First-principles data

Formula & System & Theory & Remark & Result \\
\hline
2H-phase WSe$_2$ (P63/mmc) with 2.08% Br-for-Se substitution (dopant concentration 6.7×10²⁰ cm⁻³) & neutral impurities arranged periodically in the bulk layered host, at the pure host's r2SCAN+rVV10 lattice constants & r2SCAN on r2SCAN+rVV10 geometries & not checked against measurements & change from spin-orbit coupling in the Fermi level's depth in the band (undoped host with as many electrons in rigid bands) -0.005 eV \\
BAs (F-43m) with Mg on 1.56% of the B sites (5.7×10²⁰ cm⁻³) & periodic array of neutral dopants, at the undoped r2SCAN lattice & r2SCAN & not checked against measurements & change from spin-orbit coupling in the Fermi level's depth in the band (undoped host with as many holes in rigid bands) 0.062 eV \\
GaSb (F-43m) with Si replacing 3.12% of the Sb atoms (5.5×10²⁰ cm⁻³) & ordered neutral dopants, lattice constants fixed at pristine r2SCAN+rVV10 values & r2SCAN & not checked against measurements & change from spin-orbit coupling in the Fermi level's depth in the band (undoped host with as many holes in rigid bands) 0.173 eV \\